First-principles data

Formula	Case	Method	Remark	Result
clean (110) surface of molybdenum	reaction [C6H17N2Si]* + Mo(cht)(CO)3 → [C6H17N2Si]Mo(cht)(CO)2* + CO (Mo(cht)(CO)3 = tricarbonyl(cycloheptatriene)molybdenum) at a full inhibitor layer of bis(dimethylamino)dimethylsilane (bound by SiMe2(NMe2)2 → SiC6H17N2* + ½ H2; 2.0 per nm²), 1.54 nm² supercell	r2SCAN+rVV10	not checked against measurements	energy of the adsorbed products relative to the separated reactants 0.76 eV; ΔE_rxn (separated reactants → separated products) 0.91 eV
clean rhodium (111) surface	reaction OMe* → O* + CH3* (ligand's decomposition on a metal; following MeOH → OMe* + H), 0.99 nm² surface cell	r2SCAN+rVV10	not checked against measurements; r2SCAN+rVV10's magnetism here may be an artefact	reaction energy ΔE -0.01 eV; ΔE_rxn, product at the best site found -0.23 eV
the reaction SiHN(C(CH3)(NCH3))(CH3)* → Me-amd* + SiH* on Ru(0001)	Me-amd: N,N'-dimethylacetamidinate	RPBE//rev-vdW-DF2	not checked against measurements	ΔE of reaction with adsorbates at infinite separation -0.34 eV
amorphous SiOCN with 11 at.% H (Si40O40N18C10H14 model)	reaction Si-N + HCl → Si-Cl + H-N of one molecule with one Si-N bond, single typical bond, r = 1.74 Å, nearest neighbors 3 O + 1 N for the attacked Si and 1 H + 2 Si for the leaving N, θ = 107° and 139° to the bond at that N	rev-vdW-DF2 on r2SCAN+rVV10 geometries	the same calculation in r2SCAN+rVV10 missed its lab check on reaction energies; the glass is a bond-switching model; the attacked bond doesn't fully break	reaction energy relative to the gas-phase molecule and the pristine glass (negative = exothermic) 0.79 eV
clean (110) surface of tungsten	reaction C3H7Si* → C3H7* + Si* at a full inhibitor layer of trichloro(propyl)silane (bound by Si(nPr)Cl3 → SiC3H7* + 3 Cl*; 1.3 per nm²), 1.48 nm² supercell	r2SCAN+rVV10	this method missed its lab check on layers' densities and losses; the products may lie far above their lowest places	ΔE_rxn to the adsorbed products 1.35 eV
amorphous Al2O3 with 7.2 OH per 100 Å² of surface	reaction [C5H7O2]* + Mo(NMe2)4 → NMe2* + [C5H7O2]Mo(NMe2)3* (Mo(NMe2)4 = tetrakis(dimethylamido)molybdenum) at a full inhibitor layer of acetylacetone (enol) (bound by Hacac + OH* → C5H7O2* + H2O; 3.6 per nm²), 1.11 nm² supercell	optB88-vdW//r2SCAN+rVV10	not checked against measurements; in the adsorbed product the ligand only bridges to the surface; one patch of a glass that a learned potential made; the slab has a lower form	energy of the adsorbed products relative to the separated reactants 1.00 eV
amorphous SiO2 with 4.1 OH per nm²	reaction [C4H10O3P]* + Mo(cht)(CO)3 → [C4H10O3P]Mo(cht)(CO)2* + CO (Mo(cht)(CO)3 = tricarbonyl(cycloheptatriene)molybdenum) at a full inhibitor layer of butylphosphonic acid (bound by BuPO3H2 + OH* → PC4H10O3* + H2O; 3.4 per nm²), 1.45 nm² cell	optB88-vdW//r2SCAN+rVV10	not checked against measurements; one patch of a glass that a learned potential made; the separated products may be too high; the slab has a lower form	ΔE_rxn (separated reactants → separated products) 1.05 eV
the reaction AlH2(N(CH3)3)* → AlH2* + N(CH3)3* on Cu(111)	-	r2SCAN+rVV10//rev-vdW-DF2	this method puts whole depositions too far uphill	ΔE of reaction with adsorbates at infinite separation 0.35 eV
the reaction cyclo[CH(SiCl2)CHCHCHCH]* → cyclo[CH(SiCl)CHCHCHCH]* + Cl* on Si-terminated C54-TiSi2(111)	-	r2SCAN+rVV10//rev-vdW-DF2	not checked against measurements	ΔE of reaction with adsorbates at infinite separation 0.11 eV
elementary step CH3N* → CH2N* + H* on the Si-terminated (011) surface of IrSi (axes b < a < c)	-	rev-vdW-DF2	not checked against measurements	ΔE of reaction with adsorbates at infinite separation -0.02 eV